Simulation summary

formula, symmetry, system, functional, remark, result
rhombohedral HfSi₂N₄, No. 160, -2% biaxial strain in the (11-20) plane, GGA-PBEsol, -, average volume per atom 10 Å3/atom
antifluorite Mg₂Sn, -, -, GGA-PBE, -, density of states within about 0.2 eV of the Fermi energy 0.080 states/eV per atom
HgGaSSe, P-6m2, -, rVV10, -, average volume per atom 28 Å3/atom
tetragonal Ba₂FeNbO₆, No. 123, -1.6% biaxial strain in the (110) plane, AM05, -, density of states within about 0.2 eV of the Fermi energy 0.269 states/eV per atom; near-E_F spin polarization -36.55 %; maximum local spin moment 3.189 Bohr magnetons
monoclinic ZrSnSe₄, No. 10, -, r2SCAN meta-GGA, -, DOS at the Fermi level 0.166 states/eV per atom
double perovskite MgPb₂TeO₆, No. 225, -, DFT-LDA, -, effective mass of electrons 0.46 m_e
tetragonal Cu₂NF, No. 115, at 5 GPa, GGA-PBEsol, -, density of states within about 0.2 eV of the Fermi energy 0.309 states/eV per atom; mean magnitude of the group velocity on the Fermi surface 3.623 10⁵ m/s
CoNiSi, F-43m, on the lattice of PtNiSi, GGA-PBEsol, -, density of states within about 0.2 eV of the Fermi energy 1.812 states/eV per atom; mean magnitude of the group velocity on the Fermi surface 1.739 10⁵ m/s; near-E_F spin polarization -71.40 %; maximum local spin moment 1.563 Bohr magnetons
orthorhombic Ta₂MoO₈, No. 65, -, vdW-DF-cx, doubtful, density of states within about 0.4 eV of the Fermi energy 0.061 states/eV per atom
hexagonal AlBP₂, No. 187, at 4.5 GPa, r2SCAN meta-GGA, -, calculated E_gap 0.0 eV
tetragonal Li₂NbSe₂, No. 115, +1.6% biaxial strain in the (001) plane, MACE-MPA-0 (machine-learned potential), doubtful: it relaxed to a cell whose proportions differ from the given one's by over 8%, average volume per atom 21 Å3/atom
orthorhombic AsGaS₂Te, No. 44, -, r2SCAN meta-GGA, -, calculated E_gap 0.0 eV
tetragonal Ba₂ZrTiO₆, No. 123, +1% biaxial strain in the (110) plane, PET-OMat-S+D3(BJ) (machine-learned potential), -, total energy per atom referenced to zero strain 2.818 meV/atom; average of the two in-plane principal stresses (tension taken as positive) 3.167 GPa
cubic HfNiSi, No. 216, +2.25% uniaxial strain along [001], GGA-PBEsol, without LO-TO splitting, highest optical phonon frequency at Γ 313 cm-1
tetragonal ScBN₂, No. 141, at 5 GPa, PBE0, "doubtful: the step to a band edge, which was taken from another method's bands, may not hold here", calculated E_gap 1.7 eV
tetragonal Pb₃HfZr₂O₉, No. 123, -, GGA-PBEsol, doubtful, effective mass of electrons 0.27 m_e